Computed values

Within DFT-PBEsol, a single Pt adatom on Ir(111) under 3% of biaxial compression (remark: the same calculation in r2SCAN+rVV10 missed its lab check on metal adatoms) is found to have a ΔE_ads from the free atom (negative = exothermic) of -5.278 eV.

a single Co adatom on two layers of pseudomorphic Ag on Ru(0001) was studied in DFT-PBEsol (remark: the same calculation in r2SCAN+rVV10 missed its lab check on metal adatoms; the adatom is metastable, as it's lower once it enters or rearranges the surface; the adatom is partly embedded, or the surface buckles under it; the added element's arrangement is assumed), where its ΔE_ads from the free atom (negative = exothermic) equals -2.770 eV.

Within DFT-PBEsol, a single W adatom on 1 ML pseudomorphic Ru/Mo(110) (remark: the same calculation in r2SCAN+rVV10 missed its lab check on metal adatoms; probably depends on the cell's size; the added element's arrangement is assumed) is found to have a ΔE_ads from the free atom (negative = exothermic) of -7.881 eV.

Within DFT-PBEsol, an isolated H adatom on Nb(110) (remark: not checked against measurements) is found to have a ΔE_ads from the free atom (negative = exothermic) of -3.336 eV.

Within RPBE, an isolated Pb adatom on the bare TiN(100) surface (remark: the same calculation in r2SCAN+rVV10 missed its lab check on metal adatoms; the program warned about an electronic state) is found to have a ΔE_ads from the free atom (negative = exothermic) of -1.729 eV.

Within r²SCAN+rVV10, a single H adatom on W(211) (remark: not checked against measurements; the program warned about an electronic state; the slab's magnetism may be an artefact) is found to have a ΔE_ads from the free atom (negative = exothermic) of -3.497 eV.

a single Zn adatom on bare MgO(100) was studied in DFT-PBEsol (remark: the same calculation in r2SCAN+rVV10 missed its lab check on metal adatoms), where its ΔE_ads from the free atom (negative = exothermic) equals -0.193 eV.

Within rev-vdW-DF2, a single Cl adatom on bare RuO2(110) (remark: not checked against measurements) is found to have a ΔE_ads from the free atom (negative = exothermic) of -3.013 eV.

a single Ni adatom on monolayer WS2 was studied in HSE06+D3(BJ)//r²SCAN+rVV10 (remark: the same calculation in r2SCAN+rVV10 missed its lab check on metal adatoms; D3's coefficients switch near this geometry), where its ΔE_ads from the free atom (negative = exothermic) equals -2.205 eV.

a single Ir adatom on Fe(100) was studied in RPBE (remark: the same calculation in r2SCAN+rVV10 missed its lab check on metal adatoms), where its ΔE_ads from the free atom (negative = exothermic) equals -6.368 eV.

Al adatom on Al(111), 1.5% biaxial compression was studied in RPBE (remark: the same calculation in r2SCAN+rVV10 missed its lab check on metal adatoms), where its ΔE_ads from the free atom (negative = exothermic) equals -2.389 eV.

Pb₁/h-BN monolayer (single adatom) was studied in rev-vdW-DF2 (remark: the same calculation in r2SCAN+rVV10 missed its lab check on metal adatoms), where its ΔE_ads from the free atom (negative = exothermic) equals -0.489 eV.

a single Ag adatom on diamond(111) passivated by one H per top-layer C atom was studied in r²SCAN+rVV10 (remark: this method missed its lab check on metal adatoms), where its ΔE_ads from the free atom (negative = exothermic) equals -0.395 eV.

Within r²SCAN+rVV10, Ti/Ag(111) (single adatom, 3% biaxial tensile strain) (remark: this method missed its lab check on metal adatoms) is found to have a ΔE_ads from the free atom (negative = exothermic) of -2.546 eV.

Within RPBE, a single B adatom on Ni(111) (remark: not checked against measurements) is found to have a ΔE_ads from the free atom (negative = exothermic) of -5.345 eV.

Within RPBE, a single Al adatom on Au(111) with both in-plane lattice constants reduced by 1.5% (remark: the same calculation in r2SCAN+rVV10 missed its lab check on metal adatoms) is found to have a ΔE_ads from the free atom (negative = exothermic) of -2.882 eV.